crystal	case	functional	remark	E_seg at the most stable site (reference: most stable site in bulk Cu, negative = bound) [eV]
fcc Cu Σ9 (114)[1-10] symmetrical tilt grain boundary containing Co	0.92 solutes per nm² of boundary	RPBE	the same calculation in r2SCAN missed its lab check; a lower structure may exist; the solute's site lies off the boundary plane	0.06